ZrSiO4 (space group I41/amd), P on Si's site next to a vacancy of Zr, charge -1, C1 symmetry, atom: the defect's O, with 1 O, 1 Si and 1 Zr as neighbours by r2SCAN => ωE (stiffest axis, all other atoms clamped) 696 cm^-1, Einstein wavenumber along the intermediate principal axis (all other atoms fixed) 610 cm^-1, Einstein wavenumber along the softest principal axis (all other atoms fixed) 317 cm^-1
c-BN, Si–O defect pair (SiB–ON), charge 0, Cs symmetry, atom: the defect's O, with 2 B and 1 Si as neighbours by r2SCAN => ωE (stiffest axis, all other atoms clamped) 860 cm^-1, Einstein wavenumber along the intermediate principal axis (all other atoms fixed) 830 cm^-1, Einstein wavenumber along the softest principal axis (all other atoms fixed) 538 cm^-1
zinc-blende SiC, B–B defect pair (BSi–BC), 3C polytype, charge +1, C3v symmetry, atom: the defect's B nearest to C, with 3 C as neighbours by r2SCAN (remark: a nearby empty level may soften the modes too much; may depend on the cell's size and k-points) => ωE (stiffest axis, all other atoms clamped) 726 cm^-1, Einstein wavenumber along the intermediate principal axis (all other atoms fixed) 713 cm^-1, Einstein wavenumber along the softest principal axis (all other atoms fixed) 580 cm^-1
α-SnO (space group P4/nmm), F on O's site next to interstitial H, charge 0, C2 but nearly C2v symmetry, atom: the defect's F, with 2 Sn and 1 H as neighbours by r2SCAN => ωE (stiffest axis, all other atoms clamped) 397 cm^-1, Einstein wavenumber along the intermediate principal axis (all other atoms fixed) 202 cm^-1, Einstein wavenumber along the softest principal axis (all other atoms fixed) 142 cm^-1
α-quartz SiO₂, K–Al defect pair (Kᵢ–Al_Si), charge 0, C1 symmetry, atom: the defect's Al, with 4 O as neighbours by HSE06 at r²SCAN's lattice => ωE (stiffest axis, all other atoms clamped) 649 cm^-1
monoclinic HfO2 (space group P21/c), Si on Hf's site next to Si on Hf's site, charge +1, C1 symmetry, atom: the defect's Si with the longer distance to its nearest O, with 5 O as neighbours by r2SCAN => ωE (stiffest axis, all other atoms clamped) 552 cm^-1, Einstein wavenumber along the intermediate principal axis (all other atoms fixed) 493 cm^-1, Einstein wavenumber along the softest principal axis (all other atoms fixed) 427 cm^-1
ZrHfO₄ (space group Pc), Ta–N defect pair (TaHf–NO), polar orthorhombic phase, Hf and Zr in alternate (001) planes, charge +2, at a 3-fold site of O, C1 symmetry, atom: the defect's N, with 1 O, 1 Ta, 1 Hf and 1 Zr as neighbours by r2SCAN => ωE (stiffest axis, all other atoms clamped) 686 cm^-1, Einstein wavenumber along the intermediate principal axis (all other atoms fixed) 524 cm^-1, Einstein wavenumber along the softest principal axis (all other atoms fixed) 439 cm^-1
cubic Y2O3 (space group Ia-3), N on O's site, charge +4, C1 symmetry, atom: the defect's N, with 2 O and 4 Y as neighbours by r2SCAN => ωE (stiffest axis, all other atoms clamped) 868 cm^-1, Einstein wavenumber along the intermediate principal axis (all other atoms fixed) 726 cm^-1, Einstein wavenumber along the softest principal axis (all other atoms fixed) 205 cm^-1
rutile GeO₂, N–F defect pair (NO–FO), charge 0, C2v symmetry, atom: the defect's F, with 3 Ge as neighbours by r2SCAN => ωE (stiffest axis, all other atoms clamped) 455 cm^-1, Einstein wavenumber along the intermediate principal axis (all other atoms fixed) 318 cm^-1, Einstein wavenumber along the softest principal axis (all other atoms fixed) 259 cm^-1
ZB InP, P–Be defect pair (PIn–BeIn), charge 0, Cs symmetry, atom: the defect's Be, with 4 P as neighbours by r2SCAN (remark: further local modes may be missing) => ωE (stiffest axis, all other atoms clamped) 443 cm^-1, Einstein wavenumber along the intermediate principal axis (all other atoms fixed) 421 cm^-1, Einstein wavenumber along the softest principal axis (all other atoms fixed) 364 cm^-1
cubic diamond (C), N–Ge defect pair (NC–GeC), charge -1, Cs symmetry, atom: the defect's N, with 2 C and 1 Ge as neighbours by r2SCAN => ωE (stiffest axis, all other atoms clamped) 1151 cm^-1, Einstein wavenumber along the intermediate principal axis (all other atoms fixed) 1091 cm^-1, Einstein wavenumber along the softest principal axis (all other atoms fixed) 594 cm^-1
c-Si, Li–Pt defect pair (Liᵢ–Pt_Si), charge +1, C3v symmetry, atom: the defect's Li, with 9 Si and 1 Pt as neighbours by r2SCAN (remark: the ground state's spin is unsure) => ωE (stiffest axis, all other atoms clamped) 431 cm^-1, Einstein wavenumber along the intermediate principal axis (all other atoms fixed) 411 cm^-1, Einstein wavenumber along the softest principal axis (all other atoms fixed) 410 cm^-1, Einstein wavenumber ν̃_E in the stiffest direction with the remaining atoms held fixed (supercell of 64 sites, one k-point) 426 cm^-1
wurtzite AlN, Y–Si defect pair (YAl–SiAl), charge 0, C1 symmetry, atom: the defect's Si, with 4 N as neighbours by r2SCAN => ωE (stiffest axis, all other atoms clamped) 558 cm^-1, Einstein wavenumber along the intermediate principal axis (all other atoms fixed) 507 cm^-1, Einstein wavenumber along the softest principal axis (all other atoms fixed) 423 cm^-1
monoclinic ZrO₂ (space group P2₁/c), Sr–Cl defect pair (SrZr–ClO), charge +4, at a 3-fold site of O, C1 symmetry, atom: the defect's Cl, with 2 O, 3 Zr and 1 Sr as neighbours by r2SCAN => ωE (stiffest axis, all other atoms clamped) 482 cm^-1, Einstein wavenumber along the intermediate principal axis (all other atoms fixed) 398 cm^-1, Einstein wavenumber along the softest principal axis (all other atoms fixed) 369 cm^-1
HfSiO₄ (space group I4₁/amd), La–B defect pair (LaHf–BSi), charge -1, Cs symmetry, atom: the defect's B, with 4 O as neighbours by r2SCAN => ωE (stiffest axis, all other atoms clamped) 870 cm^-1, Einstein wavenumber along the intermediate principal axis (all other atoms fixed) 794 cm^-1, Einstein wavenumber along the softest principal axis (all other atoms fixed) 671 cm^-1
diamond-cubic Ge, Bi–Al defect pair (BiGe–AlGe), at the measured lattice, charge 0, C3v symmetry, atom: the defect's Al, with 3 Ge and 1 Bi as neighbours by r2SCAN => ωE (stiffest axis, all other atoms clamped) 356 cm^-1, Einstein wavenumber along the intermediate principal axis (all other atoms fixed) 355 cm^-1, Einstein wavenumber along the softest principal axis (all other atoms fixed) 294 cm^-1
zinc-blende ZnSe (space group F4̄3m), In–Al defect pair (InZn–AlZn), charge 0, Cs symmetry, atom: the defect's Al, with 4 Se and 1 In as neighbours by r2SCAN => ωE (stiffest axis, all other atoms clamped) 307 cm^-1, Einstein wavenumber along the intermediate principal axis (all other atoms fixed) 299 cm^-1, Einstein wavenumber along the softest principal axis (all other atoms fixed) 245 cm^-1
ZnTe (space group F-43m), interstitial H, charge +1, C3v symmetry, atom: the defect's H, with 1 Te and 1 Zn as neighbours by r2SCAN => ωE (stiffest axis, all other atoms clamped) 1934 cm^-1, Einstein wavenumber along the intermediate principal axis (all other atoms fixed) 314 cm^-1, Einstein wavenumber along the softest principal axis (all other atoms fixed) 310 cm^-1
hexagonal La₂O₃, O–Hf defect pair (Oᵢ–Hf_La), charge -1, C3 but nearly C3v symmetry, atom: the defect's O, with 1 Hf, 7 O and 3 La as neighbours by r2SCAN (remark: the structure may be metastable in r2SCAN) => ωE (stiffest axis, all other atoms clamped) 669 cm^-1, Einstein wavenumber along the intermediate principal axis (all other atoms fixed) 294 cm^-1, Einstein wavenumber along the softest principal axis (all other atoms fixed) 293 cm^-1
wurtzite GaN, Si–Li defect pair (SiGa–LiGa), charge 0, Cs symmetry, atom: the defect's Si, with 4 N as neighbours by r2SCAN => ωE (stiffest axis, all other atoms clamped) 578 cm^-1, Einstein wavenumber along the intermediate principal axis (all other atoms fixed) 528 cm^-1, Einstein wavenumber along the softest principal axis (all other atoms fixed) 517 cm^-1
bixbyite In₂O₃, N–N defect pair (NO–NO), charge +2, C2 symmetry, atom: the other of the defect's two N, with 1 N and 3 In as neighbours by r2SCAN => ωE (stiffest axis, all other atoms clamped) 972 cm^-1, Einstein wavenumber along the intermediate principal axis (all other atoms fixed) 380 cm^-1, Einstein wavenumber along the softest principal axis (all other atoms fixed) 291 cm^-1
β-Si₃N₄, S atom occupying a N lattice site (SN), charge -3, C1 but nearly Cs symmetry, atom: the defect's S, with 2 Si and 1 N as neighbours by HSE06 at r²SCAN's lattice => ωE (stiffest axis, all other atoms clamped) 411 cm^-1
bixbyite Sc₂O₃, Zr–Al defect pair (ZrSc–AlSc), charge -1, C1 symmetry, atom: the defect's Al, with 6 O as neighbours by RPBE at r²SCAN's lattice => Einstein wavenumber ν̃_E in the stiffest direction with the remaining atoms held fixed (supercell of 80 sites, one k-point) 429 cm^-1
ZnGaInO₄ (space group P2/m), Li atom occupying a Zn lattice site (LiZn), Ga and Zn ordered in rows, charge -1, Cs symmetry, atom: the defect's Li, with 4 O as neighbours by r2SCAN => ωE (stiffest axis, all other atoms clamped) 441 cm^-1, Einstein wavenumber along the intermediate principal axis (all other atoms fixed) 428 cm^-1, Einstein wavenumber along the softest principal axis (all other atoms fixed) 390 cm^-1
zinc-blende GaP, O–Mg defect pair (OP–MgGa), charge -2, Cs symmetry, atom: the defect's Mg, with 1 O, 3 P and 1 Ga as neighbours by r2SCAN => ωE (stiffest axis, all other atoms clamped) 342 cm^-1, Einstein wavenumber along the intermediate principal axis (all other atoms fixed) 251 cm^-1, Einstein wavenumber along the softest principal axis (all other atoms fixed) 210 cm^-1
2H-WSe₂, vacancy–N defect pair (VSe–NSe), 2H polytype, at the measured lattice, charge 0, C1 but nearly C3v symmetry, atom: the defect's N, with 3 W as neighbours by r2SCAN => ωE (stiffest axis, all other atoms clamped) 690 cm^-1, Einstein wavenumber along the intermediate principal axis (all other atoms fixed) 686 cm^-1, Einstein wavenumber along the softest principal axis (all other atoms fixed) 417 cm^-1
β-Ga₂O₃ (space group C2/m), Si–Li defect pair (SiGa–LiGa), charge 0, at a 4-fold site of Ga, C1 symmetry, atom: the defect's Si, with 4 O as neighbours by r2SCAN => ωE (stiffest axis, all other atoms clamped) 698 cm^-1, Einstein wavenumber along the intermediate principal axis (all other atoms fixed) 614 cm^-1, Einstein wavenumber along the softest principal axis (all other atoms fixed) 590 cm^-1
theta-Al₂O₃, Si–N defect pair (SiAl–NO), charge 0, at a 4-fold site of O, Cs symmetry, atom: the defect's N, with 1 Si and 3 Al as neighbours by r2SCAN => ωE (stiffest axis, all other atoms clamped) 908 cm^-1, Einstein wavenumber along the intermediate principal axis (all other atoms fixed) 612 cm^-1, Einstein wavenumber along the softest principal axis (all other atoms fixed) 565 cm^-1